{"compound": "ZrV2SnSe8", "space_group": "C2", "system": "sheet, 1 layer", "method": "r²SCAN", "DOS near E_F (about ±0.2 eV) [states/eV per atom]": 0.295, "spin polarization near the Fermi level [%]": 66.42, "maximum spin magnetic moment on a single atom [μB]": 1.427}